## clean (111) surface of aluminum, surface Al atom (bonded to 5 Al, and to Cl and Mo of the adsorbate; 1.4 Å above the adsorbate-free surface's top heavy atom; one of 3 alike) beside the adsorbed product of the step MoCl4* → MoCl3* + Cl* (earlier: MoCl5 dissociates at its bond to Cl), surface coverage 0.91 nm⁻²
r2SCAN+rVV10 results
remark: the product may have lower forms
smallest bond length d(Al–Al): 2.63 Å
maximum bond distance r_max(Al–Al): 2.99 Å
distance from surface Al to the bonded Cl atom of the adsorbate: 2.19 Å
distance from surface Al to the bonded Mo atom of the adsorbate: 2.70 Å